Calculations on the (111) face of antifluorite magnesium stannide (space group Fm-3m, No. 225) with r²SCAN yield an ionization energy of 3.40 eV.
With r²SCAN+D4, we obtain for the (001) face of germanium diiodide (space group Pmmn, No. 59) an ionization energy of 5.99 eV.
Calculations on the (010) face of BaBeS<sub>2</sub> (space group C2/c, No. 15) with r²SCAN+rVV10 yield an ionization energy of 4.15 eV.
With r²SCAN+rVV10, we obtain for the (010) surface of K2ZnO2 (space group Ibam) an ionization energy of 2.75 eV.
With r²SCAN+rVV10, we obtain for the (0001) face of ScGaS<sub>3</sub> (space group P-3m1, No. 164) an ionization energy of 5.27 eV.
Calculations on the (0001) face of thorium nitride chloride (space group R-3m, No. 166) with r²SCAN+rVV10 yield an ionization energy of 6.11 eV.
With r²SCAN+rVV10, we obtain for the (010) surface of alpha-NaOH (space group Cmcm) an ionization energy of 4.15 eV.
With r²SCAN, we obtain for the (01-12) face of AuAlO<sub>2</sub> (space group R-3m, No. 166) an ionization energy of 4.71 eV.
With r²SCAN+rVV10, we obtain for the (111) face of cubic lead fluoride an ionization energy of 6.68 eV.
Calculations on the (001) face of PbFCl-type strontium fluoroiodide with rev-vdW-DF2 yield an ionization energy of 6.85 eV.
Calculations on the (001) surface of tetragonal YOCl (space group P4/nmm) with r²SCAN+D4 yield an ionization energy of 7.79 eV.
With r²SCAN, we obtain for the (100) face of ZnBe<sub>2</sub>O<sub>3</sub> (space group Imm2, No. 44) an ionization energy of 6.73 eV.
With r²SCAN+rVV10, we obtain for the (0001) face of HfGe<sub>2</sub>N<sub>4</sub> (space group P-3m1, No. 164) an ionization energy of 6.59 eV.
Calculations on the (001) surface of Cs2YbI4 (space group I4/mmm) with r²SCAN+rVV10 yield an ionization energy of 2.57 eV.
With optB86b-vdW, we obtain for the (010) face of PbOF (space group P2/c, No. 13) an ionization energy of 7.46 eV.
Calculations on the (0001) face of zinc selenide (space group P-3m1, No. 164) with r²SCAN+rVV10 yield an ionization energy of 6.09 eV. Experimentally, ZnSe (phase not stated) has an ionisation energy of 6.82 eV (photothreshold).
With r²SCAN+rVV10, we obtain for the (010) face of Y<sub>2</sub>HgSe<sub>4</sub> (space group P2/c, No. 13) an ionization energy of 6.23 eV.
With r²SCAN+rVV10, we obtain for the (101) face of cesium tetrabromopalladate(II) (space group P4<sub>2</sub>/mnm, No. 136) an ionization energy of 5.63 eV.
With r²SCAN+rVV10, we obtain for the (100) face of La(CN)<sub>3</sub> (space group Fm-3m, No. 225) an ionization energy of 7.37 eV.
Calculations on the (01-12) face of delafossite CuCoO<sub>2</sub> (space group R-3m, No. 166) (no spin) with r²SCAN yield an ionization energy of 4.86 eV.
Calculations on the (0001) face of KYS<sub>2</sub> (space group R-3m, No. 166) with r²SCAN yield an ionization energy of 2.11 eV.
With r²SCAN+rVV10, we obtain for the (101) face of Cu<sub>2</sub>CdI<sub>4</sub> (space group I-42m, No. 121) an ionization energy of 5.41 eV.
Calculations on the (110) face of trirutile-type magnesium tantalate with r²SCAN yield an ionization energy of 7.95 eV.
Calculations on the (311) face of Ba<sub>2</sub>PdSb (space group Fm-3m, No. 225) with r²SCAN yield an ionization energy of 2.07 eV.